Computed values

r2SCAN meta-GGA run on Fr2AsOF5 [I4mm] finished: lattice parameter a = 6.380 angstrom, c-axis lattice parameter = 9.631 angstrom
PBEsol+D3 run on (100) MgHg2Zn2Te5 surface [I-4m2], film 8.9 angstroms in thickness (remark: doubtful: it includes the strain energy of another functional's geometry) finished: surface energy = 0.4 J/m²
DFT-LDA run on ScGeTe4 [Cmc21], two-dimensional structure, layer count 1 finished: work function = 5.1 eV
DFT (PBEsol) run on AlGa2B3N6 [P31m] finished: hardness (Vickers, empirical estimate) = 21.27 GPa, aggregate compressional wave velocity VP = 9.687 km s⁻¹, polycrystalline transverse sound velocity = 5.508 km s⁻¹, ΘD (elastic) = 895.7 K
HSE06 hybrid DFT run on Co2PdNi [P-6m2], (11-20) surface, 7.7 Å film finished: theoretical band gap = 0.0 eV
HISS run on GdPt2In [P63/mmc] finished: DOS near EF (about ±0.2 eV) = 0.418 states/eV per atom, DOS spin polarization near EF = 6.43 %, maximum site-projected spin moment = 7.128 Bohr magnetons
MS-PBEl run on Ba2P [Fd-3m], (001) surface, 13.1 Å film (remark: doubtful: it includes the strain energy of another functional's geometry) finished: surface energy = 0.3 J/m²
DFT-LDA run on CaBi2O4 [R-3m], two-dimensional structure, layer count 1 finished: E_vac − E_CBM = 1.9 eV